We ran r2SCAN+rVV10 with HSE06 band edges on Pnma Sr2Ge(001) on P63mc BeO(10-10) and found that its valence offset (film less substrate) is 5.23 eV and its conduction offset (film less substrate) is -3.58 eV.
We ran r2SCAN+rVV10 with HSE06 band edges on F-43m ZnS(110) on C2221 Y3TaO7(100) and found that its valence offset (film less substrate) is 0.745 eV and its conduction offset (film less substrate) is -0.916 eV.
When a cubic YN(100)/orthorhombic NdScO3(101) junction is calculated with r2SCAN+rVV10 with HSE06 band edges (remark: 4f levels left out), the valence offset (film less substrate) is 1.73 eV and the conduction offset (film less substrate) is -3.32 eV.
We ran r2SCAN+rVV10 with HSE06 band edges on a monoclinic ScNbO4(010)/rhombohedral TeO3(01-12) junction and found that its valence offset (film less substrate) is 0.946 eV and its conduction offset (film less substrate) is 2.93 eV.
When a trigonal Nd2O2Se(01-11)/orthorhombic Sb2S3(101) junction, coincidence cell 2 is calculated with r2SCAN+rVV10 with HSE06 band edges (remark: 4f levels left out), the valence offset (film less substrate) is 0.510 eV and the conduction offset (film less substrate) is 1.71 eV.
When a cubic CaF2(111)/rhombohedral NaYS2(0001) junction is calculated with r2SCAN+rVV10 with HSE06 band edges, the valence offset (film less substrate) is -4.56 eV and the conduction offset (film less substrate) is 1.75 eV.
When Pca21 ZrO2(110) on P2/c Lu2WO6(001) is calculated with r2SCAN+rVV10 with HSE06 band edges, the valence offset (film less substrate) is 0.201 eV and the conduction offset (film less substrate) is 0.959 eV.
When a cubic Cu3TaS4(110)/cubic Dy2O3(110) junction is calculated with r2SCAN+rVV10 with HSE06 band edges (remark: 4f levels left out), the valence offset (film less substrate) is 1.84 eV and the conduction offset (film less substrate) is -0.808 eV.
When a cubic PbSe(100)/tetragonal KAlF4(001) junction is calculated with r2SCAN+rVV10 with HSE06 band edges, the valence offset (film less substrate) is 3.88 eV and the conduction offset (film less substrate) is -5.51 eV.
When Fm-3m RbCl(110) on I-42d CuGaSe2(110) is calculated with r2SCAN+rVV10 with HSE06 band edges, the valence offset (film less substrate) is -2.83 eV and the conduction offset (film less substrate) is 2.10 eV.
When a hexagonal Na3P(0001)/cubic BaSnO3(100) junction is calculated with r2SCAN+rVV10 with HSE06 band edges, the valence offset (film less substrate) is 2.10 eV and the conduction offset (film less substrate) is 0.672 eV.
When a rhombohedral YOF(0001)/monoclinic AlGa3N4(010) [wurtzite (11-20)] junction is calculated with r2SCAN+rVV10 with HSE06 band edges, the valence offset (film less substrate) is -1.96 eV and the conduction offset (film less substrate) is 0.967 eV.
When Fm-3m MgS(100) on Pnma YScO3(100) is calculated with r2SCAN+rVV10 with HSE06 band edges, the valence offset (film less substrate) is 1.64 eV and the conduction offset (film less substrate) is -0.825 eV.
When a cubic BeTe(100)/tetragonal K2HgO2(001) junction, coincidence cell 2 is calculated with r2SCAN+rVV10 with HSE06 band edges, the valence offset (film less substrate) is 3.01 eV and the conduction offset (film less substrate) is 2.11 eV.
When a tetragonal Ba2SnO4(001)/tetragonal AgInTe2(001) junction is calculated with r2SCAN+rVV10 with HSE06 band edges, the valence offset (film less substrate) is -1.33 eV and the conduction offset (film less substrate) is 2.30 eV.
We ran r2SCAN+rVV10 with HSE06 band edges on a cubic BP(110)/monoclinic La2SiO5(010) junction and found that its valence offset (film less substrate) is 2.03 eV and its conduction offset (film less substrate) is -2.26 eV.
We ran r2SCAN+rVV10 with HSE06 band edges on Pnma GeS(100) on R-3m Sb2Te2Se(0001) and found that its valence offset (film less substrate) is -0.298 eV and its conduction offset (film less substrate) is 1.18 eV.
When a trigonal Se(10-10)/tetragonal Ba2ZrO4(001) junction is calculated with r2SCAN+rVV10 with HSE06 band edges, the valence offset (film less substrate) is 1.32 eV and the conduction offset (film less substrate) is -1.72 eV.
We ran r2SCAN+rVV10 with HSE06 band edges on an orthorhombic GeS(100)/cubic DyNiSb(110) junction (remark: 4f levels left out) and found that its valence offset (film less substrate) is -1.27 eV and its conduction offset (film less substrate) is -0.0152 eV.
When a cubic YNiBi(110)/tetragonal ZrO2(100) junction is calculated with r2SCAN+rVV10 with HSE06 band edges, the valence offset (film less substrate) is 4.30 eV and the conduction offset (film less substrate) is -1.18 eV.
When a cubic KMgF3(110)/tetragonal CuInSe2(110) junction is calculated with r2SCAN+rVV10 with HSE06 band edges, the valence offset (film less substrate) is -5.44 eV and the conduction offset (film less substrate) is 3.62 eV.
We ran r2SCAN+rVV10 with HSE06 band edges on a hexagonal GaN(11-20)/tetragonal Ba3SiO5(110) junction and found that its valence offset (film less substrate) is 0.622 eV and its conduction offset (film less substrate) is -1.12 eV.
When P-3m1 SnSe2(0001) on C2/m Gd3BiO3(001) is calculated with r2SCAN+rVV10 with HSE06 band edges (remark: 4f levels left out), the valence offset (film less substrate) is -1.73 eV and the conduction offset (film less substrate) is -1.08 eV.
We ran r2SCAN+rVV10 with HSE06 band edges on a cubic Na2Te(111)/cubic Cu2O(111) junction and found that its valence offset (film less substrate) is -0.942 eV and its conduction offset (film less substrate) is -0.174 eV.
When P21/m TiS3(001) on Imma Zn2SnO4(010) [spinel (110)] is calculated with r2SCAN+rVV10 with HSE06 band edges, the valence offset (film less substrate) is 0.381 eV and the conduction offset (film less substrate) is -1.35 eV.
When a cubic NdPdBi(100)/cubic BaSnO3(100) junction is calculated with r2SCAN+rVV10 with HSE06 band edges (remark: 4f levels left out), the valence offset (film less substrate) is 3.34 eV and the conduction offset (film less substrate) is 0.972 eV.
We ran r2SCAN+rVV10 with HSE06 band edges on a tetragonal GeO2(110)/tetragonal AgGaSe2(101) junction and found that its valence offset (film less substrate) is -2.82 eV and its conduction offset (film less substrate) is -0.455 eV.
When I41/amd BaCu2O2(100) on Pnna BiNbO4(010) is calculated with r2SCAN+rVV10 with HSE06 band edges, the valence offset (film less substrate) is 1.41 eV and the conduction offset (film less substrate) is -0.151 eV.
When C2/m As2Te3(100) on P4/nmm SmSF(001) is calculated with r2SCAN+rVV10 with HSE06 band edges (remark: 4f levels left out), the valence offset (film less substrate) is 1.78 eV and the conduction offset (film less substrate) is 0.408 eV.
We ran r2SCAN+rVV10 with HSE06 band edges on a cubic Cs2TeCl6(100)/monoclinic GdNbO4(010) junction (remark: 4f levels left out) and found that its valence offset (film less substrate) is 1.29 eV and its conduction offset (film less substrate) is -0.707 eV.
When a rhombohedral CuInO2(01-12)/tetragonal AgInS2(101) junction is calculated with r2SCAN+rVV10 with HSE06 band edges, the valence offset (film less substrate) is 0.0132 eV and the conduction offset (film less substrate) is 0.246 eV.
When a monoclinic Ba2ZnO3(001)/cubic InP(100) junction, coincidence cell 2 is calculated with r2SCAN+rVV10 with HSE06 band edges, the valence offset (film less substrate) is -2.14 eV and the conduction offset (film less substrate) is 0.948 eV.